Computed values

Co2GeSi2 (I4/mmm); PBEsol; mass density 6.030 g/cc; mean distance to the closest neighbouring atom 2.374 Å; unit-cell edge length a 3.818 Å; length of lattice vector c 9.318 Å; average distance from the Co site to its 4 nearest neighbors 2.232 Å
AgCuSn₂ (P3̄m1); PBEsol; mass density 8.334 g/cc; mean distance to the closest neighbouring atom 2.672 Å; unit-cell edge length a 4.208 Å; length of lattice vector c 5.312 Å; average distance from the Ag site to its 8 nearest neighbors 2.808 Å
rutile WO2 (P42/mnm); LDA; mass density 11.02 g/cc; mean distance to the closest neighbouring atom 1.958 Å; unit-cell edge length a 4.936 Å; length of lattice vector c 2.669 Å; average distance from the W site to its 6 nearest neighbors 2.008 Å [experiment: WO2 (P21/c): density 11.05 g/cm³]
MgIn₂O₄ (I4/mmm); r2SCAN; mass density 6.577 g/cc; mean distance to the closest neighbouring atom 1.956 Å; unit-cell edge length a 3.782 Å; length of lattice vector c 11.22 Å; average distance from the In site to its 9 nearest neighbors 2.517 Å
ordered MgSe₀.₂₅Te₀.₇₅ (P3m1); PBE; mass density 3.575 g/cc; mean distance to the closest neighbouring atom 2.727 Å; unit-cell edge length a 4.519 Å; length of lattice vector c 14.68 Å; average distance from the Mg site to its 4 nearest neighbors 2.765 Å
NbPBr (P3m1); PBE+D3(BJ); mass density 5.641 g/cc; mean distance to the closest neighbouring atom 2.543 Å; unit-cell edge length a 3.393 Å; length of lattice vector c 6.017 Å; average distance from the P site to its 3 nearest neighbors 2.457 Å
Fe₁₃Pt₃ (P4/mmm); PBEsol; mass density 11.16 g/cc; mean distance to the closest neighbouring atom 2.485 Å; unit-cell edge length a 5.776 Å; length of lattice vector c 5.850 Å; average distance from the Pt site to its 8 nearest neighbors 2.530 Å
Pb₂ZrSnO₆ (P4mm); r2SCAN; mass density 8.430 g/cc; mean distance to the closest neighbouring atom 2.141 Å; unit-cell edge length a 5.816 Å; length of lattice vector c 4.194 Å; average distance from the Zr site to its 6 nearest neighbors 2.092 Å
Cs2Ga2Br3F3 (R3m); LDA; mass density 4.865 g/cc; mean distance to the closest neighbouring atom 2.428 Å; unit-cell edge length a 7.075 Å; length of lattice vector c 16.58 Å; average distance from the Ga site to its 3 nearest neighbors 2.277 Å
Zn₃TlPAs₂ (P6̄m2); r2SCAN; mass density 6.363 g/cc; mean distance to the closest neighbouring atom 2.505 Å; unit-cell edge length a 3.953 Å; length of lattice vector c 11.21 Å; average distance from the Tl site to its 6 nearest neighbors 3.170 Å
Y2AsPSe8 (I-4m2); PBEsol; mass density 4.575 g/cc; mean distance to the closest neighbouring atom 2.409 Å; unit-cell edge length a 9.314 Å; length of lattice vector c 7.661 Å; d_avg (Se site to first-shell neighbours) 2.322 Å
beta-GaN; PBEsol; mass density 6.109 g/cc; mean distance to the closest neighbouring atom 1.948 Å; unit-cell edge length a 4.499 Å; average distance from the Ga site to its 4 nearest neighbors 1.948 Å [experiment: density 6.095 g/cm³ (zincblende), a = 4.52 Å (cubic, 300 K)]
WSSe (P3m1); rev-vdW-DF2; mass density 8.505 g/cc; mean distance to the closest neighbouring atom 2.473 Å; unit-cell edge length a 3.238 Å; length of lattice vector c 6.341 Å; average distance from the W site to its 6 nearest neighbors 2.497 Å
ordered In₀.₅Al₀.₅ (Cmmm); PBEsol; mass density 5.465 g/cc; mean distance to the closest neighbouring atom 3.045 Å; unit-cell edge length a 3.045 Å; unit-cell edge length b 5.315 Å; length of lattice vector c 5.323 Å; average distance from the In site to its 10 nearest neighbors 3.061 Å
TiSSe (P3̄m1); PBE+D3(BJ); mass density 4.461 g/cc; mean distance to the closest neighbouring atom 2.468 Å; unit-cell edge length a 3.381 Å; length of lattice vector c 11.95 Å; average distance from the Ti site to its 6 nearest neighbors 2.495 Å
PdAu₆BiIn₂ (P3m1); PBE; mass density 13.04 g/cc; mean distance to the closest neighbouring atom 2.800 Å; average distance from the Bi site to its 11 nearest neighbors 3.235 Å
MnCoPt₃Pd₃ (P4̄m2); PBE; mass density 14.24 g/cc; mean distance to the closest neighbouring atom 2.743 Å; unit-cell edge length a 3.897 Å; length of lattice vector c 7.817 Å; average distance from the Pd site to its 12 nearest neighbors 2.754 Å
SnZnO₂ (P3m1); PBE (remark: doubtful); mass density 5.420 g/cc; length of lattice vector c 20.28 Å; average distance from the Sn site to its 4 nearest neighbors 2.470 Å
LiYF₂I₂ (R3m); PBE+D3(BJ); mass density 4.271 g/cc; mean distance to the closest neighbouring atom 2.460 Å; unit-cell edge length a 4.125 Å; average distance from the Li site to its 6 nearest neighbors 2.830 Å
NbVO₄ (I4̄m2); PBE; mass density 4.645 g/cc; mean distance to the closest neighbouring atom 1.987 Å; unit-cell edge length a 3.884 Å; length of lattice vector c 9.850 Å; average distance from the V site to its 6 nearest neighbors 2.020 Å
PbZnSb₄O₁₂ (P3̄1m); PBEsol; mass density 6.733 g/cc; mean distance to the closest neighbouring atom 2.036 Å; unit-cell edge length a 5.253 Å; length of lattice vector c 9.819 Å; average distance from the Zn site to its 6 nearest neighbors 2.161 Å
NbZr2MoB8 (Pmmm); PBEsol; mass density 6.719 g/cc; mean distance to the closest neighbouring atom 2.017 Å; unit-cell edge length a 3.116 Å; unit-cell edge length b 5.391 Å; length of lattice vector c 6.737 Å; average distance from the Nb site to its 12 nearest neighbors 2.423 Å
Pb2ZrTiO6 (I4/m); PBEsol; mass density 8.329 g/cc; mean distance to the closest neighbouring atom 2.109 Å; unit-cell edge length a 5.651 Å; length of lattice vector c 8.109 Å; average distance from the Pb site to its 12 nearest neighbors 2.846 Å
ordered Mo₀.₅W₀.₅S₁.₅Te₀.₅ (P3m1); PBE+D3(BJ); mass density 7.424 g/cc; mean distance to the closest neighbouring atom 2.462 Å; unit-cell edge length a 3.232 Å; length of lattice vector c 12.45 Å; average distance from the W site to its 3 nearest neighbors 2.407 Å